Computed values

Crystal  Space group  Case  Theory  Result
Zn3AuNiPtZr3  P3  neutral antisite Au on the Zr sublattice, calculated in a cell of 27 atoms  r²SCAN  D(E) averaged from about 0.4 eV below to about 0.4 eV above EF 0.565 states/eV per atom
AcLaTl2TeSe3  Pm  -  SevenNet-l3i5 (machine-learned potential)  mean atomic volume 35.8 Å3/atom
Cu2NiCo  P3m1  -  PBEsol+DMFT  largest screened d-shell local moment in the paramagnetic phase 0.949 Bohr magnetons; largest equal-time local magnetic moment of any d shell 1.637 Bohr magnetons; mass enhancement m*/m 2.318
Sn2Ca4N  I4_1/amd  P substitutional on N, 1 out of 4  r²SCAN  D(E) averaged from about 0.4 eV below to about 0.4 eV above EF 0.460 states/eV per atom